1. Sr2C13O2 (P321): r2SCAN+rVV10 magnetic moment 0.00 μB/atom
2. YB3F12 (P3121): r2SCAN meta-GGA magnetic moment 0.00 μB/atom
3. CuLu2KS4 (Cmcm): r2SCAN meta-GGA magnetic moment 0.00 μB/atom
4. ZnGaPS (Pmm2): r2SCAN meta-GGA magnetic moment 0.00 μB/atom
5. ScLaGe (P-62m): r2SCAN meta-GGA magnetic moment 0.66 μB/atom
6. indium(III) sulfide (Pbcn): r2SCAN+rVV10 magnetic moment 0.00 μB/atom
7. Pt4IrCo4 (Cmmm): r2SCAN meta-GGA magnetic moment 1.20 μB/atom
8. La5Pd3 (I4/mcm): r2SCAN meta-GGA magnetic moment 0.18 μB/atom
9. CaTl2Se2 (P-3m1): rev-vdW-DF2 magnetic moment 0.00 μB/atom
10. SiAs2Te4 (R-3m): r2SCAN+rVV10 magnetic moment 0.00 μB/atom
11. Cu2Ac4Te3 (C2/m): r2SCAN meta-GGA magnetic moment 0.00 μB/atom
12. Ba2K2Te3 (I213): r2SCAN+rVV10 magnetic moment 0.00 μB/atom